half-Heusler BiMgLi was studied in HSEsol, where its formation energy equals -0.37 eV/atom.